First-principles data

At the RPBE on r²SCAN+rVV10 geometries level, a short-circuited Rh(111)/Hf0.5Zr0.5O2(111)/Rh(111) capacitor with the film in the ferroelectric Pca2_1 phase (6 cation planes thick, ordered alloy, fcc Rh strained to fit the film, abrupt single-domain model, polarization counted from cubic fluorite, with 1/2 O removed and 1/2 F added for each outermost cation at its top interface, polarized toward the top interface) (remark: the same calculation in HSE06 missed its lab check) shows an electron barrier Φe at the interface with negative bound polarization charge of 1.82 eV, an electron barrier height for polarization directed toward the interface of 1.79 eV, a Φp (P pointing away from the interface) of 2.29 eV and a hole SBH at the interface on the head side of the polarization vector of 2.32 eV.

At the PBEsol on r²SCAN+rVV10 geometries level, a shorted capacitor of polar (Pca21) Hf0.5Zr0.5O2 (001) on Ti-ended TiN(111) and under Ir(111) (8 cation planes thick, ordered alloy, rock-salt TiN and fcc Ir strained to fit the film, abrupt single-domain model, polarization counted from cubic fluorite, polarized away from the top interface) (remark: the same calculation in HSE06 missed its lab check; the top electrode is strained by up to 6.9%; the film became distorted at an interface) shows an electron barrier Φe at the interface with negative bound polarization charge of 1.80 eV, an electron barrier height for polarization directed toward the interface of 0.37 eV, a Φp (P pointing away from the interface) of 2.19 eV and a hole SBH at the interface on the head side of the polarization vector of 3.61 eV.

At the HSE06 band edges on the r²SCAN+rVV10 line-up level, monoclinic P21/c Hf0.5Zr0.5O2 (001) sandwiched between O-terminated IrO2(100) electrodes under short-circuit conditions (8 cation planes thick, ordered alloy, clamped to the polar phase's lattice, twofold axis a along the polar phase's long axis, rutile IrO2 strained to fit the film, abrupt single-domain model) (remark: this method missed its lab check) shows a mean of the top- and bottom-electrode barrier heights for electrons of 2.87 eV and a hole barrier height averaged over both interfaces of 2.59 eV.

According to RPBE on r²SCAN+rVV10 geometries, an orthorhombic (Pca2_1) ZrO2(001) ferroelectric capacitor with Ti-terminated TiN(111) electrodes at zero bias (8 cation planes thick, rock-salt TiN strained to fit the film, abrupt single-domain model, polarization counted from cubic fluorite, with 1/2 O removed and 1/2 F added for each outermost cation at its top interface, polarized toward the top interface) (remark: the same calculation in HSE06 missed its lab check) has an electron barrier Φe at the interface with negative bound polarization charge of 0.76 eV, an electron barrier height for polarization directed toward the interface of 0.62 eV, a Φp (P pointing away from the interface) of 3.22 eV and a hole SBH at the interface on the head side of the polarization vector of 3.36 eV.

At the r²SCAN+rVV10 level, a shorted capacitor of polar (Pca21) HfO2 (001) between N-ended WN(0001) electrodes (8 cation planes thick, NiAs-type WN strained to fit the film, abrupt single-domain model, polarization counted from cubic fluorite) (remark: the same calculation in HSE06 missed its lab check; the electrode is strained by up to 6.7%; an electrode reconstructed) shows an electron barrier Φe at the interface with negative bound polarization charge of 1.74 eV and a hole SBH at the interface on the head side of the polarization vector of 0.18 eV.

At the r²SCAN+rVV10 level, a w-Al0.67Sc0.33N(0001) capacitor (Mo(110) electrodes, shorted, V = 0) (8 cation planes thick, ordered alloy with zigzag chains of the rarer cation, bcc Mo strained to fit the film, abrupt single-domain model, with Hf in place of all the outermost cations at its top interface, polarized toward the top interface) (remark: the same calculation in HSE06 missed its lab check) shows an electron barrier Φe at the interface with negative bound polarization charge of 0.88 eV, an electron barrier height for polarization directed toward the interface of 1.04 eV, a Φp (P pointing away from the interface) of 2.35 eV and a hole SBH at the interface on the head side of the polarization vector of 2.19 eV.